Calculated properties

[r2SCAN meta-GGA] Ba2STe [P4/mmm]: lowest zone-centre optic mode frequency (negative when imaginary) = 42.93 1/cm
[r2SCAN meta-GGA] Al4N3P [Pm], +3% biaxial strain in the (001) plane, other dimensions held: lowest zone-centre optic mode frequency (negative when imaginary) = 175.8 1/cm
[DFT-LDA] Sc2IrCu [Fm-3m], +2.4% biaxial strain in the (110) plane: lowest zone-centre optic mode frequency (negative when imaginary) = 98.22 1/cm
[DFT (PBEsol)] MgSc2In [Pmmm]: lowest zone-centre optic mode frequency (negative when imaginary) = 118.8 1/cm, λe-ph = 0.260, electronic mean free path at T = 300 K = 5.360 nm
[SG4] Ti2W3 [R-3m], +3% biaxial strain in the (0001) plane: lowest zone-centre optic mode frequency (negative when imaginary) = 138.1 1/cm
[PET-OMat-S (machine-learned potential)] Ti4AuCu [P4/mmm]: lowest zone-centre optic mode frequency (negative when imaginary) = 79.16 1/cm
[DFT (PBEsol)] cubic cesium silver bismuth bromide, at 4 GPa: lowest zone-centre optic mode frequency (negative when imaginary) = -30.35 1/cm
[r2SCAN meta-GGA] Ba2HfOS3 [Immm]: lowest zone-centre optic mode frequency (negative when imaginary) = 14.61 1/cm, average high-frequency dielectric constant = 5.389, mean long-wavelength refractive index = 2.321
[r2SCAN meta-GGA] ordered Cd0.4Hg0.6S0.2Te0.8 [Cm], -0.8% uniaxial strain along [010]: lowest zone-centre optic mode frequency (negative when imaginary) = 15.79 1/cm
[rVV10] GeSbSe3 [R3m]: lowest zone-centre optic mode frequency (negative when imaginary) = 38.92 1/cm
[PET-MAD-S 1.6 (machine-learned potential)] ordered LaIrGe0.5Si0.5 [P4mm]: lowest zone-centre optic mode frequency (negative when imaginary) = 89.38 1/cm
[rVV10] WMo3Te8 [Imm2], +3% biaxial strain in the (010) plane: lowest zone-centre optic mode frequency (negative when imaginary) = 21.64 1/cm